We ran DFT (PBE) on half-Heusler PtSbSc and found that its formation enthalpy is -1.16 eV per atom.
When EuGe<sub>2</sub>Ir (#63) is calculated with r2SCAN meta-GGA, the formation enthalpy is -0.67 eV per atom.
We ran the learned potential PET-OMATPES, at its own relaxed structure and not DFT's on BeRuV<sub>2</sub> (#225) and found that its atomic volume predicted by a machine-learning interatomic potential is 12.53 A^3/atom, its formation energy predicted by a machine-learning potential is -0.065 eV per atom and its energy above competing phases from a machine-learned potential is 278 meV atom⁻¹.
When BaGaMnO<sub>5</sub>Sr (#8) is calculated with r²SCAN+U+rVV10, the calculated density is 5.67 g/cm³ and the energy relative to competing phases is 36 meV atom⁻¹.